Simulation summary

Compound; Symmetry; System; Functional; Remark; Result; expt.
SnSi2CGe2; P3m1; H(i)^0, under -2% of biaxial strain in the (0001) plane (on the ordered crystal's own axes), 54-atom cell, from the pure elements; PET-OMAD-S (machine-learned potential); -; formation enthalpy 0.7 eV; -
SiGe3C4; P-43m; Sb substituting for Si, 1 in 4; DFT-LDA; -; "computed widest gap in the density of states around EF 1.674 eV; computed highest occupied to lowest unoccupied eigenvalue gap 0.000 eV"; -
(11-20) PbSiGe2 surface; P3m1; 8.5 Å film; r2SCAN+SOC; doubtful: it includes the strain energy of another functional's geometry; surface energy γ 0.6 J/m^2; -
InAlAsSb; R3m; -; PBE0; -; computed energy gap 1.3 eV; -
Ba2NbRuO6; Fm-3m; Y substituting for Ba, 1 in 8; DFT (PBE); -; "net μ_spin per cell 2.985 μB; maximum site-projected spin moment 0.502 μB"; -
Mo4S3Se3Te2; Pm; Va(Se)^0 (site 1 of 3), 24-atom cell, from the pure elements; rSCAN; doubtful: it includes the strain energy of another functional's geometry; formation enthalpy 2.7 eV; -
Pb4S2SeTe; P2/m; -; MACE-MPA-0 (machine-learned potential); -; "G_Hill 21.80 GPa; Young's modulus E in the Hill approximation 55.97 GPa; VRH Poisson's ratio 0.284; polycrystalline longitudinal sound velocity 3.083 km s⁻¹; polycrystalline transverse sound velocity 1.694 km s⁻¹; Debye temperature from elastic constants 180.8 K"; -
VTi3Si4; Pmmm; neutral V-on-Si antisite (site 1 of 2), 32-atom cell, from the pure elements; DFT (PBEsol); -; formation enthalpy 0.6 eV; -
In2GaAlAs4; R3m; -; DFT-LDA; -; computed highest occupied to lowest unoccupied eigenvalue gap 0.000 eV; -
L12 TaCo3; Pm-3m; -; DFT (PBEsol); -; lattice parameter a 3.587 Å; a = 3.61 Å (α cP4)
Ti2PtNiSi2; P2_1/m; -; MACE-MPA-0 (machine-learned potential); -; min. optical phonon freq. at Γ (imag. as negative) 96.67 cm^-1; -
(001) LaMnSi2 surface; Cmcm; 8.0 Å film; r2SCAN+rVV10; doubtful; E_vac − EF 3.7 eV; -
TaMoS4; -; sheet; DFT (PBE); -; E_vac − EF 6.0 eV; -
AlBAsSb; R3m; B(Al)^0, 28-atom cell, from the pure elements; vdW-DF-C09; doubtful: it includes the strain energy of another functional's geometry; formation enthalpy 1.3 eV; -
lonsdaleite (carbon); P6_3/mmc; (0001) facet, 6.2 Å film, hydrogen-capped; HSE06@PBE; -; computed minimum direct energy gap 3.358 eV; bulk C (diamond, Fd-3m): smallest direct gap = 7.3 eV (Γ25'v to Γ15c)
HfZrS3Se; P3m1; Br(S) (site 1 of 3), 1 in 12; DFT-LDA; doubtful: it includes the strain energy of another functional's geometry; ΔE_sub 0.0 eV; -